Calculated properties

formula, system, functional, "bond length H-H (at the defect, 64-site cell, one k-point) [Å]"
sphalerite zinc selenide, "H interstitial adjacent to a H interstitial, charge state 0, D_2d symmetry", RPBE at r²SCAN's lattice, 0.749